Hf2Au3Cu (space group P4mm) by HSE (remark: doubtful: it includes the strain energy of another functional's geometry) → formation enthalpy -0.46 eV atom⁻¹
Y2NiZnO6 (space group R-3) by r²SCAN+rVV10 → V/N 10.6 Å³ per atom
In3Al2As5 (space group I-4m2) by HLE16 → theoretical width of the largest electronic gap close to EF 0.712 eV, theoretical HOMO-LUMO energy gap ΔEHL 0.712 eV
Ti5Nb3CN7 (space group Cm), Bi substituting for Ti (site 3 of 4), 1 in 10 by v2-sregTM → density of states within about 0.4 eV of the Fermi energy 0.387 states/eV per atom
CaAgGe2 (space group Pnma), substitutional Hf impurity at the Ca site, 1/8 substitution by HSE → density of states within about 0.4 eV of the Fermi energy 0.197 states/eV per atom
Cu2Al (space group Cmcm), (001) surface, 6.4 Å film by DFT-LDA → E_vac − EF 4.86 eV
Zr3Co2Ag (space group P4/mmm) by GGA-PBEsol → V/N 16.7 Å³ per atom
triiron aluminide (Fe3Al) (space group P6_3/mmc), (0001)-oriented surface, 10.3-Å-thick slab by PBEsol+SOC → density of states within about 0.2 eV of the Fermi energy 0.838 states/eV per atom, largest atomic spin magnetic moment 2.469 μ_B, magnitude of the largest atomic orbital magnetic moment 0.069 μ_B